When ScTiRh$_{5}$P$_{2}$ in #123 is calculated with r2SCAN, the V/N is 14.4 A^3/atom.